Q: What does HSE06 hybrid DFT give for the Sn$_\text{In}$–Sn$_\text{In}$ center in InGaZnO$_4$ (indium gallium zinc oxide) in #10 (ordered alloy)?
A: The pair binding energy (Fermi energy at the valence band edge, > 0 is attractive) is -0.44 eV, the pair binding energy (Fermi energy at mid-gap, > 0 is attractive) is -0.44 eV, the pair binding energy (Fermi energy at the conduction band edge, > 0 is attractive) is -0.44 eV and the pair binding energy (neutral pair from neutral constituents, > 0 is attractive) is -0.44 eV.

Q: What does r2SCAN meta-GGA give for O on N's site next to O on N's site in β-Si3N4 in P63/m (remark: the host may rearrange around O_N(-1))?
A: The pair binding energy (O$_\text{N}$′ + O$_\text{N}^{•}$ ⇌ (O$_\text{N}$–O$_\text{N}$)$^{×}$, > 0 is attractive) is 1.18 eV.

Task: estimate the HSE06 hybrid DFT result for the Mg$_\text{Hf}$–Si$_\text{Hf}$ center in ordered Hf$_{0.5}$Zr$_{0.5}$O$_2$ in #7 (ordered alloy) (remark: the host may rearrange around Mg_Hf–Si_Hf(+1); a lower state of Mg_Hf–Si_Hf(+1) may be missing; the host may rearrange around Mg_Hf(0)).
Answer: pair binding energy (Mg$_\text{Hf}^{×}$ + Si$_\text{Hf}^{•}$ ⇌ (Mg$_\text{Hf}$–Si$_\text{Hf}$)$^{•}$, > 0 is attractive) 1.48 eV

Task: estimate the HSE06 hybrid DFT result for the Al$_\text{Zr}$–La$_\text{Zr}$ center in monoclinic zirconium(IV) oxide in #14 (remark: the host may rearrange around Al_Zr–La_Zr(0)).
Answer: pair binding energy (neutral pair from neutral constituents, > 0 is attractive) 2.06 eV

Task: estimate the HSE06 hybrid DFT result for the Be$_\text{Ga}$–N$_\text{O}$ center in beta-gallium sesquioxide (remark: Be_Ga–N_O(+6) has rearranged away from the named sites; the host may rearrange around Be_Ga–N_O(+6); Be_Ga–N_O(+6) may not be converged).
Answer: pair binding energy (Be$_\text{Ga}^{•}$ + N$_\text{O}^{••••}$ + h⁺ ⇌ (Be$_\text{Ga}$–N$_\text{O}$)$^{••••••}$, > 0 is attractive) 2.60 eV

Q: What does HSE06 hybrid DFT give for the Sn$_\text{Ge}$–v$_\text{Si}$ center in zincblende Si$_{0.5}$Ge$_{0.5}$ in #216 (ordered alloy) (remark: Sn_Ge(0) can rearrange into a lower defect)?
A: The pair binding energy (Sn$_\text{Ge}^{×}$ + v$_\text{Si}^{•}$ ⇌ (Sn$_\text{Ge}$–v$_\text{Si}$)$^{•}$, > 0 is attractive) is 0.87 eV, the pair binding energy (Sn$_\text{Ge}^{×}$ + v$_\text{Si}^{×}$ ⇌ (Sn$_\text{Ge}$–v$_\text{Si}$)$^{×}$, > 0 is attractive) is 0.90 eV, the pair binding energy (Sn$_\text{Ge}^{×}$ + v$_\text{Si}$′ ⇌ (Sn$_\text{Ge}$–v$_\text{Si}$)′, > 0 is attractive) is 0.85 eV and the pair binding energy (Sn$_\text{Ge}^{×}$ + v$_\text{Si}$′′ ⇌ (Sn$_\text{Ge}$–v$_\text{Si}$)′′, > 0 is attractive) is 1.05 eV.

Q: What does r2SCAN meta-GGA give for the C$_\text{N}$–H$_\text{i}$ center in sinoite (disilicon dinitride oxide)?
A: The pair binding energy (C$_\text{N}$′ + H$_\text{i}^{•}$ ⇌ (C$_\text{N}$–H$_\text{i}$)$^{×}$, > 0 is attractive) is 2.79 eV.

Task: estimate the HSE06 hybrid DFT result for the Ga$_\text{Si}$–Co$_\text{i}$ center in Si (elemental silicon).
Answer: pair binding energy (Ga$_\text{Si}$′ + Co$_\text{i}^{•}$ ⇌ (Ga$_\text{Si}$–Co$_\text{i}$)$^{×}$, > 0 is attractive) 0.59 eV

Q: What does HSE06 hybrid DFT give for the B$_\text{C}$–P$_\text{C}$ center in cubic diamond (carbon)?
A: The pair binding energy (B$_\text{C}$′ + P$_\text{C}^{•}$ ⇌ (B$_\text{C}$–P$_\text{C}$)$^{×}$, > 0 is attractive) is 0.90 eV.

Q: What does r2SCAN meta-GGA give for the C$_\text{O}$–F$_\text{O}$ center in quartz (silicon(IV) oxide) in #154 (remark: the host may rearrange around C_O–F_O(+3); C_O–F_O(+3) may not be converged)?
A: The pair binding energy (C$_\text{O}^{••}$ + F$_\text{O}^{•}$ ⇌ (C$_\text{O}$–F$_\text{O}$)$^{•••}$, > 0 is attractive) is -1.23 eV.

Q: What does HSE06 hybrid DFT give for the Y$_\text{Hf}$–Zr$_\text{Hf}$ center in HfO$_2$ (hafnium(IV) oxide) in #29?
A: The pair binding energy (Fermi energy at mid-gap, > 0 is attractive) is 0.01 eV, the pair binding energy (Fermi energy at the conduction band edge, > 0 is attractive) is -0.40 eV and the pair binding energy (neutral pair from neutral constituents, > 0 is attractive) is 0.00 eV.

Task: estimate the PBE0 result for the Ca$_\text{Al}$–N$_\text{O}$ center in corundum (aluminum(III) oxide) (remark: Ca_Al–N_O(+5) may not be converged).
Answer: pair binding energy (Ca$_\text{Al}^{••}$ + N$_\text{O}^{•••}$ ⇌ (Ca$_\text{Al}$–N$_\text{O}$)$^{•••••}$, > 0 is attractive) 2.17 eV